## gallium monophosphide (GaP), F interstitial (F_{i}), charge -1, no free-carrier scattering, 1e20 defects/cm³
PBEsol (partly with r2SCAN force constants) + T-matrix and Boltzmann transport results
remark: the same calculation in r2SCAN missed its lab check on dopants that give free carriers; the defect's scattering is probably a little low
LTC at 300 K with a 20 nm boundary MFP: 6.39 W/m·K
LTC at 300 K with a 100 nm boundary MFP: 13.7 W/m·K
LTC at 300 K with a 1000 nm boundary MFP: 27.8 W/m·K

## 4H-carborundum (P6_3mc), Pd on the C site (Pd_{C}), 4H polytype, hexagonal (h) C site, charge +2, no free-carrier scattering, 1e20 defects/cm³
PBEsol (partly with r2SCAN force constants) + T-matrix and Boltzmann transport results
remark: the same calculation in r2SCAN missed its lab check on dopants that give free carriers; the defect's scattering is probably a little low; from a small supercell, whose images affect the defect strongly
in-plane (⊥ c) lattice thermal conductivity at 300 K: 154 W/m·K
c-axis lattice thermal conductivity κL at 300 K: 140 W/m·K